DFT results

| crystal | symmetry | case | theory | remark | theoretical electronic band gap [eV] |
|---|---|---|---|---|---|
| Pt3Zn2 | - | (0001) film, film thickness ~11 Å, {111}-oriented with respect to the parent cubic axes | LDA+SOC | - | 0.0 |
| trigonal Rb2LiCrI6(10-10) slab | P-3m1, No. 164 | 13.6 Å thick layer | HSE06 | - | 2.1 |
| monoclinic Ba2SbSnP | P2_1/m, No. 11 | - | PBEsol | doubtful: it relaxed to a cell whose proportions differ from the given one's by over 8% | 0.0 |
| rhombohedral Ta2RuCoSi2 | R-3m, No. 166 | - | HISS+SOC | - | 0.0 |
| cubic MgGa12 | Im-3, No. 204 | - | HSE06 | - | 0.0 |
| tetragonal Y2AuAg3(110) slab | P4mm, No. 99 | 10.4 Å thick layer | r2SCAN+SOC | - | 0.0 |
| orthorhombic NbCoB2(010) slab | Pnma, No. 62 | 6.3 Å thick layer | r2SCAN | - | 0.0 |
| tetragonal CrRu5Si4 | P4/mmm, No. 123 | - | HISS | not the ground state | 0.0 |
| hexagonal Ni2SnSb(11-20) slab | P-6m2, No. 187 | 3.9 Å thick layer | HSE06 | - | 0.0 |
| monoclinic Si6CSn2Ge3 | C2, No. 5 | - | PBEsol | - | 0.0 |
| orthorhombic Nb3Co4Ge4 | Immm, No. 71 | - | HISS | - | 0.0 |
| monoclinic MgCd2S2Se | Cm, No. 8 | - | PBE0-1/3 | - | 3.9 |